Calculated properties

Formula	Symmetry	Case	Functional	Result
monoclinic ordered SnS1.25Se0.75	Cm, No. 8	(001) in-plane biaxial strain of -2.4%	PBEsol	a 12.53 angstrom; unit-cell edge length b 7.243 angstrom; lattice parameter c 7.468 angstrom; D_calc 5.151 g/cc; average distance from each atom to its closest neighbor 2.590 angstrom; shortest Sn nearest-neighbour distance 2.548 angstrom
orthorhombic NbO4Ti	Pmn21, No. 31	-	PET-MAD-S 1.6 (machine-learned potential)	bulk modulus K 219 GPa